Calculated properties

compound & system & method & remark & result \\
\hline
clean Ru(0001) surface & band of the rock of CH3 bonded to N (mixed with the antisymmetric N-C stretch of CH3 bonded to N; the 3rd highest in wavenumber of 3 such; 2 modes per cell) at the reacting site before the step SiMe3* → SiMe2* + Me* (earlier: SiMe3(NMe2) dissociates at its bond to NMe2), 1.0 nm² surface cell & rev-vdW-DF2 & such values missed their lab check in r2SCAN+rVV10 & intensity-weighted harmonic frequency ΣI_iω_i/ΣI_i 1022 cm-1 \\
hydroxylated monoclinic HfO2(-111) slab carrying 2.3 bridging and 2.3 terminal OH groups per square nanometer & band of the Hf-O stretch of O bonded to Hf and Si (mixed with the skeletal bend at Si bonded to two C, N and O; one mode per cell) at the reacting site after the step O-H* + SiMe2(NMe2)2 → O-SiMe2(NMe2)* + HNMe2, 1.3 nm² surface cell & PBEsol & such values missed their lab check in r2SCAN+rVV10; the product may have lower forms; less sure, as it couples to atoms that were held & vibrational frequency in the harmonic approximation 473 cm-1 \\